Computed values

- Ca3F3N (Pm-3m, cubic), interstitial H atom (H_{i}): the study of a defect in DD-RSH-CAM (on r2SCAN+rVV10's structures) DD-RSH-CAM donor level of Hi below the conduction band minimum 1.84 eV, DD-RSH-CAM acceptor transition level of the defect relative to the valence band maximum 3.03 eV, DD-RSH-CAM depth of the defect's deepest level from the nearer band edge 1.84 eV